DFT results

HISS run on CaAg3Ga2 (Cmmm), +2% biaxial strain in the (001) plane, other dimensions held finished: computed energy band gap = 0.00 eV
GGA-PBEsol run on diindium sulfide (R-3m) finished: mean density of states in a window of roughly ±0.2 eV centred on EF = 0.343 states/eV per atom
GGA-PBEsol run on NbRh5 (Cmmm), +1.2% biaxial strain in the (001) plane (remark: without LO-TO splitting) finished: top zone-centre optical mode = 244 cm-1
TASK run on BaCa3Ge8 (R32) finished: computed lowest direct bandgap = 0.485 eV